Simulation summary

Calculations on Pb2MnWO6 [Pnma] with r2SCAN+U yield a minimum W–O interatomic distance of 1.80 Å, a minimum Mn–O interatomic distance of 2.13 Å and a minimum Pb–O interatomic distance of 2.38 Å. With DFT (r2SCAN), we obtain for Mg4Pd2Ga3 [C2/m, no. 12] a minimum Pd–Ga interatomic distance of 2.61 Å and a minimum Mg–Pd interatomic distance of 2.68 Å. With DFT (r2SCAN), we obtain for Mg3Ag4Ga [I4/mmm] a minimum Ag–Ga interatomic distance of 2.81 Å and a minimum Mg–Ag interatomic distance of 2.81 Å. Calculations on KLiPuBr6 [P-31c, no. 163] with r2SCAN+rVV10 yield a minimum Li–Br interatomic distance of 2.73 Å, a minimum Pu–Br interatomic distance of 2.76 Å and a minimum K–Br interatomic distance of 3.21 Å. Calculations on Ni5IrTe12 [C2/m, no. 12] with r2SCAN+rVV10 yield a minimum Ni–Te interatomic distance of 2.55 Å and a minimum Ir–Te interatomic distance of 2.64 Å. With DFT (r2SCAN), we obtain for FeNiSi4 [R-3m, no. 166] a minimum Fe–Si interatomic distance of 2.28 Å and a minimum Ni–Si interatomic distance of 2.33 Å. With r2SCAN+U, we obtain for Ba2LaMoO6 [C2/m, no. 12] a minimum Mo–O interatomic distance of 1.91 Å, a minimum La–O interatomic distance of 2.36 Å and a minimum Ba–O interatomic distance of 2.74 Å. With r2SCAN+rVV10, we obtain for PdAu2Bi4 [R-3m, no. 166] a minimum Pd–Au interatomic distance of 2.76 Å, a minimum Au–Bi interatomic distance of 2.87 Å and a minimum Pd–Bi interatomic distance of 2.93 Å. With r2SCAN+U, we obtain for KMgMoF6 [Imma] a minimum Mg–F interatomic distance of 1.89 Å, a minimum Mo–F interatomic distance of 2.06 Å and a minimum K–F interatomic distance of 2.63 Å. With DFT (r2SCAN), we obtain for ordered Hf0.5Ti0.5Ni2Al [P4/mmm, no. 123] a minimum Ni–Al interatomic distance of 2.53 Å, a minimum Ti–Ni interatomic distance of 2.53 Å and a minimum Hf–Ni interatomic distance of 2.63 Å. Calculations on HfZr2FeRh2Al3 [Amm2, no. 38] with DFT (r2SCAN) yield a minimum Fe–Al interatomic distance of 2.49 Å, a minimum Rh–Al interatomic distance of 2.69 Å, a minimum Hf–Rh interatomic distance of 2.75 Å and a minimum Zr–Rh interatomic distance of 2.77 Å. Calculations on LiEu3(SO4)4 [Pm, no. 6] with DFT (r2SCAN) yield a minimum S–O interatomic distance of 1.45 Å, a minimum Li–O interatomic distance of 2.02 Å and a minimum Eu–O interatomic distance of 2.40 Å. Calculations on CaCeY2N4 [P2/m, no. 10] with DFT (r2SCAN) yield a minimum Ce–N interatomic distance of 2.37 Å, a minimum Y–N interatomic distance of 2.39 Å and a minimum Ca–N interatomic distance of 2.49 Å. With r2SCAN+U+rVV10, we obtain for Tl2CrCl4 [I4/mmm, no. 139] a minimum Cr–Cl interatomic distance of 2.42 Å and a minimum Tl–Cl interatomic distance of 3.15 Å. Calculations on TaNbVW [F-43m, no. 216] with DFT (r2SCAN) yield a minimum Nb–V interatomic distance of 2.78 Å, a minimum Ta–V interatomic distance of 2.78 Å and a minimum Ta–W interatomic distance of 2.78 Å. Calculations on HgRhPuO6 [P-31c, no. 163] with DFT (r2SCAN) yield a minimum Rh–O interatomic distance of 2.01 Å, a minimum Pu–O interatomic distance of 2.03 Å and a minimum Hg–O interatomic distance of 2.34 Å.